Computed values

HSE06 on r²SCAN geometries predicts that an O atom (bonded to 4 In; 3.98 Å from the defect) at an O vacancy (charge 0; the missing O was bonded to 4 In; nearest metals In at 1.8 Å, In at 1.9 Å, In at 2.4 Å, In at 2.5 Å and Ga at 3.5 Å) in amorphous In-Ga oxide (In:Ga = 2:1) (remark: such values missed their lab check; a learned potential made the glass) has a quadrupole coupling C_Q of ¹⁷O of 2.48 MHz.
LAK on r²SCAN geometries predicts that an O atom (bonded to 1 In and 3 Zn; 3.69 Å from the defect) at an O vacancy (charge 0; the missing O was bonded to 2 In and 2 Zn; nearest metals Zn at 1.8 Å, In at 2.2 Å, In at 2.2 Å, Zn at 2.4 Å and Zn at 3.1 Å) in amorphous indium-zinc oxide (1:3 In:Zn) (remark: such values missed their lab check; a learned potential made the glass; it may ionize in a larger cell) has a quadrupole coupling C_Q of ¹⁷O of -2.45 MHz.
r²SCAN with semicore states gives an O atom (bonded to 3 In and 1 Zn at 1.94 to 2.27 Å) in amorphous indium-zinc oxide (5:1 In:Zn) (defect-free, quenched sample 7) (remark: such values missed their lab check; a learned potential made the glass) a quadrupole coupling C_Q of ¹⁷O of -2.92 MHz.
LAK on r²SCAN geometries predicts that an O atom (bonded to 2 In and 2 Zn at 1.92 to 2.22 Å) in amorphous indium-zinc oxide (1:2 In:Zn) (defect-free, quenched sample 3) (remark: such values missed their lab check; a learned potential made the glass) has a quadrupole coupling C_Q of ¹⁷O of -1.43 MHz.
r²SCAN with semicore states predicts that an O atom (bonded to 2 Ga and 1 Zn at 1.81 to 1.94 Å) (the higher in coupling of 2 such) in amorphous Ga-Zn oxide (Ga:Zn = 5:1) (defect-free, quenched sample 5) (remark: such values missed their lab check; a learned potential made the glass) has a quadrupole coupling C_Q of ¹⁷O of 5.70 MHz.
r²SCAN gives an O atom (of a hydroxyl; neighbours Ga at 1.88 Å (which has 4 O), Ga at 1.90 Å (4 O); H at 1.003 Å; 1.0 Å from the defect) at interstitial H (charge +1; as a hydroxyl; nearest metals Ga at 2.4 Å, Ga at 2.5 Å, Zn at 2.8 Å, Zn at 2.8 Å and Ga at 3.0 Å) in amorphous gallium-zinc oxide (1:1 Ga:Zn) (remark: such values missed their lab check; a learned potential made the glass) a quadrupole coupling C_Q of ¹⁷O of 7.37 MHz and a field-gradient asymmetry η of 0.35.
r²SCAN gives an O atom (bonded to 1 In and 2 Ga; 3.68 Å from the defect) at interstitial H (charge -1; as H on metal; nearest metals Ga at 1.8 Å, In at 2.0 Å, In at 2.7 Å, Ga at 3.2 Å and In at 3.4 Å) in amorphous indium-gallium oxide (1:2 In:Ga) (remark: such values missed their lab check; a learned potential made the glass; usually not the lowest form at this charge) a quadrupole coupling C_Q of ¹⁷O of 5.59 MHz and a field-gradient asymmetry η of 0.12.
r²SCAN predicts that an O atom (bonded to 2 Ga and 1 Zn; 3.33 Å from the defect) at interstitial H (charge -1; as a hydroxyl; nearest metals Ga at 2.4 Å, Zn at 2.5 Å, Zn at 2.6 Å, Zn at 2.6 Å and Ga at 2.7 Å) in amorphous gallium-zinc oxide (2:1 Ga:Zn) (remark: such values missed their lab check; a learned potential made the glass; metals trap two of the electrons; includes a lasting rearrangement of the glass) has a quadrupole coupling C_Q of ¹⁷O of 5.32 MHz and a field-gradient asymmetry η of 0.20.